Computed values

- ZnGaPS [R3m], arsenic replacing sulfur, 1 in every 7 substituted: vdW-DF2 (remark: doubtful: it includes the strain energy of another functional's geometry) substitution energy 2.59 eV
- TaWO4 [Cmmm]: LDA density of states within about 0.2 eV of the Fermi level 0.431 states/eV per atom